Computed values

- Ru(0001) with adsorbed Ru(PF2)(PF3): rev-vdW-DF2 adsorbate net charge from Bader charge analysis -0.13 e, ΔΦ_ads at an area of 1.02 nm² per adsorbate 0.05 eV, highest-frequency harmonic mode of the adsorbate 811 cm-1
- hexafluoroacetylacetone (enol) adsorbed on bare TiN(100), undissociated, 0.86 molecules/nm²: r2SCAN+rVV10 (remark: at best metastable, as a reacted form is lower in r2SCAN+rVV10) distortion energy of the surface on adsorption 0.92 eV, molecular deformation energy on adsorption 2.52 eV, ΔE_int of the deformed adsorbate and slab -6.78 eV, nonlocal dispersion contribution to the adsorption energy -0.70 eV
- wurtzite ZnO with Be on 8.33% of the cation sites, (0001) film at -1% biaxial strain, one quasi-random Zn44Be4O48 cell: r2SCAN+rVV10 (remark: not checked against measurements) open-circuit LA velocity along c, vL^D 6.87 km/s
- gaseous BCl(NH3), name: amminechloroboron: PBE0-D3(BJ)//ωB97X-D3(BJ) (remark: not checked against measurements; the ion is at best metastable; a dipole-bound anion wouldn't show in this basis) EA_ad (anion is a loosely bound fragment complex) 0.02 eV